Calculated properties

We ran MACE-MPA-0 (machine-learned potential) on the (10-10) surface plane of InSbSe2 in R-3m (slab thickness = 4.8 Å) and found that its surface energy σ is 0.16 J/m2. We ran PBEsol on the (100) surface of CaPtSiGe2 in I4mm (13.1 Å film) and found that its surface energy σ is 0.89 J/m2. We ran CHGNet 0.3.0 (machine-learned potential) on the (110) surface plane of Ti2Fe in I4/mmm (slab thickness = 8.3 Å) and found that its surface energy σ is 1.41 J/m2. We ran OFR2 on the (110) surface plane of MgZnSe2 in I-42d (slab thickness = 4.1 Å) (remark: doubtful: it includes the strain energy of another functional's geometry) and found that its surface energy σ is 0.41 J/m2.